Simulation summary

Crystal & Space group & Method & Result \\
\hline
Pd3Pt2Zn2 & C2/m & r2SCAN & intraband plasma frequency 4.33 eV; root-mean-square Fermi velocity 4.20 ×10⁵ m/s; ρ0λ product 13.2 ×10⁻¹⁶ Ω m²; ħω_p,min 3.82 eV; maximum plasma frequency 4.63 eV; figure of merit ρλ along the optimal transport axis 11.8 ×10⁻¹⁶ Ω m² \\
MnNi4Ir & No. 65 & r2SCAN & intraband plasma frequency 4.54 eV; root-mean-square Fermi velocity 3.50 ×10⁵ m/s; ρ0λ product 10.0 ×10⁻¹⁶ Ω m²; ħω_p,min 4.02 eV; maximum plasma frequency 5.12 eV; figure of merit ρλ along the optimal transport axis 8.14 ×10⁻¹⁶ Ω m² \\
SrAlTcO5 & No. 15 & r2SCAN & net magnetization 0.00 μB/atom \\
TbIrGe2 & Immm & r2SCAN & density of states at the Fermi level with spin-orbit coupling 0.29 per eV per atom \\